DFT results

With rev-vdW-DF2, we obtain for bilayer Al2Se3 in the α-In2Se3 structure, fourfold sides facing inward, on the sliding path from AcBbA BcCaB to AcBbA CaAbC stacking (atomic planes listed from the bottom, A/B/C for anions and a/b/c for cations) (remark: not checked against measurements) an a (constrained to the monolayer lattice constant aML) of 3.765 Å, a shift in the vacuum electrostatic potential step, Δ(V_above − V_below) of -7.3 mV, a 2D switchable OOP polarization (half the absolute change in dipole moment per area) of 0.032 pC/m, a C11 (2D, monolayer) of 98.8 N/m and a C12 (2D, monolayer) of 30.3 N/m.
Calculations on a bilayer of GaSe-type GaInS2 (S-In-Ga-S from the bottom) on PtSe2 sliding from AbC AccA to AbC BaaB stacking (sites lettered from the bottom, anions in capitals, strained to a common lattice) with r2SCAN+rVV10 (remark: not checked against measurements) yield a lattice constant of 3.698 Å, an equi-biaxial in-plane strain ε∥ in PtSe2 of 0.30 %, a biaxial strain of the GaSe-type GaInS2 (S-In-Ga-S from the bottom) layer of -0.31 %, a magnitude of the electrostatic potential step across a lone GaSe-type GaInS2 layer on this lattice of 0.418 V, a shift in the vacuum electrostatic potential step, Δ(V_above − V_below) of -63.9 mV and a 2D switchable OOP polarization (half the absolute change in dipole moment per area) of 0.283 pC/m.
Calculations on a bilayer of GaSe-type GaInTe2 (Te-Ga-In-Te from the bottom) on GaSe-type GaInTe2 (Te-In-Ga-Te from the bottom) sliding from AbbA BccB to AbbA CaaC stacking (atomic planes listed from the bottom, A/B/C for anions and a/b/c for cations) with r2SCAN+rVV10 (remark: not checked against measurements) yield an a (constrained to the monolayer lattice constant aML) of 4.176 Å, a magnitude of the electrostatic potential step across a lone GaSe-type GaInTe2 layer on this lattice of 0.125 V, a shift in the vacuum electrostatic potential step, Δ(V_above − V_below) of 96.5 mV, a 2D switchable OOP polarization (half the absolute change in dipole moment per area) of 0.427 pC/m, an interlayer E_bind of 14.32 meV/Å^2 and an activation energy for interlayer sliding of 21.11 meV per unit cell.
With optB86b-vdW, we obtain for a parallel bilayer of CdI2-type ZnBr2 on SnS2 sliding from AbC AbC to AbC BcA stacking (registry given bottom first, anions in caps, strained to a shared lattice constant a) (remark: not checked against measurements) a lattice constant of 3.694 Å, a shift in the vacuum electrostatic potential step, Δ(V_above − V_below) of -33.5 mV and a 2D switchable OOP polarization (half the absolute change in dipole moment per area) of 0.148 pC/m.
With optB86b-vdW, we obtain for an anti-aligned CdCl2-on-ZrSe2 bilayer under in-plane interlayer translation from the AbC AcB to the AbC BaC registry (registry given bottom first, anions in caps, strained to a shared lattice constant a) (remark: not checked against measurements) a lattice constant of 3.782 Å, a shift in the vacuum electrostatic potential step, Δ(V_above − V_below) of -35.1 mV and a 2D switchable OOP polarization (half the absolute change in dipole moment per area) of 0.155 pC/m.
Calculations on monolayer AlInSe3 in the α-In2Se3 structure with atomic sequence Se–Al–Se–In–Se from bottom to top (geometry optimized from a polar guess, CN 4 metal at the bottom and CN 6 metal at the top) with r2SCAN (remark: not checked against measurements; another form is lower than the polar one) yield a lattice constant of 3.930 Å, a height difference h between the uppermost and lowermost atomic planes of 6.43 Å, a vertical position of the middle anion relative to the mean of the two metal heights (positive up) of 0.275 Å, a perpendicular 2D polarization P⊥ (positive from bottom to top) of -13.62 pC/m and an electrostatic potential step ΔV (upper minus lower vacuum) of -1.538 V.
With LDA, we obtain for a SnS2-supported PtSSe layer (Se-Pt-S bottom to top) under the AbC AcB → AbC BaC sliding transition (registry given bottom first, anions in caps, strained to a shared lattice constant a) (remark: not checked against measurements) a lattice constant of 3.607 Å, a shift in the vacuum electrostatic potential step, Δ(V_above − V_below) of -278.5 mV, a 2D switchable OOP polarization (half the absolute change in dipole moment per area) of 1.233 pC/m, a barrier height for sliding out of AbC AcB stacking of 28.57 meV per unit cell, a sliding barrier per area out of AbC AcB stacking of 2.535 meV/Å^2 and a barrier height for sliding out of AbC BaC stacking of 10.77 meV per unit cell.
Calculations on a ZrSSe (Se-Zr-S from the bottom) on ZrS2 bilayer as its top layer slides from the AbC AbC into the AbC BcA stacking (registry given bottom first, anions in caps, strained to a shared lattice constant a) with LDA (remark: not checked against measurements) yield a lattice constant of 3.631 Å, a shift in the vacuum electrostatic potential step, Δ(V_above − V_below) of 59.4 mV, a 2D switchable OOP polarization (half the absolute change in dipole moment per area) of 0.263 pC/m, a barrier to interlayer sliding from the AbC AbC stacking order of 46.48 meV per unit cell, a sliding energy barrier per unit area, starting from AbC AbC stacking of 4.070 meV/Å^2 and an interlayer sliding barrier out of the AbC BcA stacking of 0.73 meV per unit cell.
With rev-vdW-DF2, we obtain for a bilayer of MoSSe (S-Mo-Se from the bottom) on MoSSe (Se-Mo-S from the bottom) sliding from AbA BcB to AbA CaC stacking (under a vertical pressure of 2 GPa, sites lettered from the bottom, anions in capitals) (remark: not checked against measurements) an a (constrained to the monolayer lattice constant aML) of 3.228 Å, a shift in the vacuum electrostatic potential step, Δ(V_above − V_below) of 210.5 mV, a 2D switchable OOP polarization (half the absolute change in dipole moment per area) of 0.932 pC/m, a C11 (2D, monolayer) of 126.2 N/m and a C12 (2D, monolayer) of 28.2 N/m.
Calculations on a bilayer of GaSe-type Ga2SeTe (Se-Ga-Ga-Te from the bottom) sliding from AbbA BaaB to AbbA CbbC stacking (sites lettered from the bottom, anions in capitals) with r2SCAN+rVV10 yield an a (constrained to the monolayer lattice constant aML) of 3.914 Å.
Calculations on a HfSSe (S-Hf-Se from the bottom) on SnS2 bilayer as its top layer slides from the AbC AbC into the AbC BcA stacking (registry given bottom first, anions in caps, strained to a shared lattice constant a) with rev-vdW-DF2 (remark: not checked against measurements) yield a lattice constant of 3.675 Å, a shift in the vacuum electrostatic potential step, Δ(V_above − V_below) of 7.8 mV and a 2D switchable OOP polarization (half the absolute change in dipole moment per area) of 0.035 pC/m.
With LDA, we obtain for a parallel bilayer of CaI2 sliding from AbC AbC to AbC BcA stacking (sites lettered from the bottom, anions in capitals) (remark: not checked against measurements) an a (constrained to the monolayer lattice constant aML) of 4.349 Å, a barrier to interlayer sliding from the AbC AbC stacking order of 19.99 meV per unit cell, a sliding energy barrier per unit area, starting from AbC AbC stacking of 1.220 meV/Å^2, an interlayer sliding barrier out of the AbC BcA stacking of 13.37 meV per unit cell and a τ_max for interlayer sliding out of AbC AbC stacking of 242 MPa.
Calculations on a 5-layer stack of H-MoTe2 in AbA CaC AbA BcB CaC stacking (atomic planes listed from the bottom, A/B/C for anions and a/b/c for cations) with r2SCAN+rVV10 yield an a (constrained to the monolayer lattice constant aML) of 3.536 Å.
With rev-vdW-DF2, we obtain for a parallel bilayer of GaSe sliding from AbbA BccB to AbbA CaaC stacking (under a vertical pressure of 1 GPa, sites lettered from the bottom, anions in capitals) (remark: not checked against measurements) an a (constrained to the monolayer lattice constant aML) of 3.783 Å, a shift in the vacuum electrostatic potential step, Δ(V_above − V_below) of 67.4 mV, a 2D switchable OOP polarization (half the absolute change in dipole moment per area) of 0.298 pC/m, a C11 (2D, monolayer) of 72.4 N/m and a C12 (2D, monolayer) of 16.2 N/m.
Calculations on a 3-layer stack of α-In2Se3-type Ga2Se3 (fourfold side down) in AbBcA BcCaB CaAbC stacking (atomic planes listed from the bottom, A/B/C for anions and a/b/c for cations) with optB86b-vdW (remark: not checked against measurements) yield an a (constrained to the monolayer lattice constant aML) of 3.800 Å.
Calculations on a SnS2-supported ZrSSe layer (Se-Zr-S bottom to top) under the AbC AcB → AbC BaC sliding transition (registry given bottom first, anions in caps, strained to a shared lattice constant a) with LDA (remark: not checked against measurements) yield a lattice constant of 3.638 Å, a shift in the vacuum electrostatic potential step, Δ(V_above − V_below) of -211.3 mV, a 2D switchable OOP polarization (half the absolute change in dipole moment per area) of 0.936 pC/m, a barrier height for sliding out of AbC BaC stacking of 26.54 meV per unit cell, a sliding barrier per area out of AbC BaC stacking of 2.316 meV/Å^2 and a barrier height for sliding out of AbC AcB stacking of 8.64 meV per unit cell.